{"formula": "silicon-doped cubic BN (space group F-43m), 1.56% B-site substitution, 1.3×10²¹ cm⁻³", "case": "neutral dopants in a periodic supercell, undoped r2SCAN lattice parameters", "xc": "r²SCAN", "remark": "the same calculation in HSE06 missed its lab check", "change from spin-orbit coupling in the optical effective mass (undoped host with as many electrons in rigid bands) [%]": 0.0}
{"formula": "gas-phase ligand exchange MoO2(acac)2 + SiH(CH3)3 → MoH(O)2(acac) + Si(CH3)3(OC(CH3)(CHC(CH3)(O)))", "case": "acac: acetylacetonate", "xc": "ωB97M-V//ωB97X-D3(BJ)", "Eckart tunneling factor at the highest transition state (100 °C)": 1, "Eckart tunneling factor at the highest transition state (200 °C)": 1, "Eckart tunneling factor at the highest transition state (300 °C)": 1, "Eckart tunneling factor at the highest transition state (400 °C)": 1}
{"formula": "interstitial O diffusion along the (011) twin boundary in MnP-type NiSi", "xc": "r²SCAN", "remark": "not checked against measurements; some host atoms leave their sites in the lowest form", "segregation energy from the same defect in bulk NiSi (negative if bound) [eV]": -0.48}
{"formula": "bare GaAs (110) substrate", "case": "surface As atom (bonded to 3 Ga, and to Ti of the adsorbate; 0.4 Å below the adsorbate-free surface's top heavy atom) beside intact adsorbed TiCl4, adsorbate coverage of 0.74 per nm²", "xc": "r²SCAN ΔSCF on r²SCAN+rVV10 geometries", "remark": "its lab check passed, but had no case like this; its calibration, in a metal, may not carry over", "core-level As 3d5/2 binding energy (from the vacuum level of the adsorbate-free surface, calibrated to one measured line) [eV]": 45.85}
{"formula": "SiO₂(101) (α-cristobalite, 4.9 single silanols/nm²)", "case": "band of the Si-O stretch of OH bonded to Si (mixed with the bend of OH bonded to Si; motion of the slab's own bonds; 7 modes per cell) at the reacting site before the step O-SiMe3* + WF6 → O-WF5* + SiMe3F (earlier: SiMe3(NMe2) binds at O-H and loses NMe2 as HNMe2), slab model with a cell area of 1.6 nm²", "xc": "r²SCAN+rVV10", "remark": "such values missed their lab check in r2SCAN+rVV10", "harmonic wavenumber (intensity-weighted mean) [cm-1]": 919, "harmonic wavenumber with D in place of H [cm-1]": 904}
{"formula": "(100) silicon with a 2×1 dimer reconstruction and every dimer atom singly H-terminated", "case": "etch step (*Si)2(*SiH)Si• + COF2(g) → (*Si)2(*SiH)SiF + COF(g) (the dangling bond taking F from COF2), lateral cell size: 1.18 nm²", "xc": "transition-state theory on RPBE//r²SCAN+rVV10", "remark": "r2SCAN+rVV10 missed its lab check on barriers; semilocal DFT tends to lower or remove radicals' barriers", "log10 of the rate of crossing the barrier in s⁻¹ (from the gas at 1 Torr, per free site, 25 °C)": -16.9, "log10 of the rate of crossing the barrier in s⁻¹ (from the gas at 1 Torr, per free site, 250 °C)": -8.4, "log10 of the rate of crossing the barrier in s⁻¹ (from the gas at 1 Torr, per free site, 600 °C)": -3.7}
{"formula": "wurtzite AlN", "sg": "P63mc", "case": "Be on Al's site next to Ge on Al's site, charge +1, spin 1/2, about C1 symmetry, nucleus: Al with 4 N at 1.86 to 1.90 Å, 1.89 Å from the atom with the most spin", "xc": "DD-PBE0 on HSE06 geometries", "remark": "the isotropic part lacks core polarization", "isotropic ²⁷Al hyperfine coupling a [MHz]": -27.3, "axial ²⁷Al hyperfine coupling b (A∥ = a + 2b) [MHz]": 1.08}
{"formula": "near-interfacial N atom occupying one Si site in a stack of SiO₂ on the polar planes of 4H-SiC", "case": "SiC side of interface 2 between C-face 4H-SiC(000-1) and SiO₂, depth 0.6 Å, site with bonds to 4 C", "xc": "HSE06", "remark": "one site in one model; one charge is only metastable; includes a wider rearrangement of the stack; its depth differs with its charge; this method missed its lab check", "transition level above valence band of amorphous SiO2 (+2/+1) [eV]": 1.61, "transition level below conduction band of amorphous SiO2 (+2/+1) [eV]": 5.86}